DFT results

The Ca_Hf–W_Hf pair in baddeleyite-type hafnium(IV) oxide (charge -2, spin 1, about C1 symmetry, nucleus: Hf with 7 O at 2.05 to 2.23 Å, 3.41 Å from the atom with the most spin) was studied in HSE06 hybrid DFT (remark: hardly checked against measurements for such a metal; the isotropic part lacks core polarization), where its hafnium-177 hyperfine interaction tensor eigenvalue closest to zero equals 4.49 MHz, its principal component of A(¹⁷⁷Hf) with the second-largest magnitude equals 4.77 MHz and its hafnium-177 hyperfine interaction tensor eigenvalue farthest from zero equals 5.10 MHz.